Simulation summary

O2 on (111)-oriented iridium with a preadsorbed MeCp density of 1.9 × 10¹⁴ cm⁻², supercell area of 1.61 nm²; rev-vdW-DF2; smallest bond length between O of the adsorbate and Ir of the surface: 1.99 angstrom; length of the O–O bond in the adsorbed state: 1.44 angstrom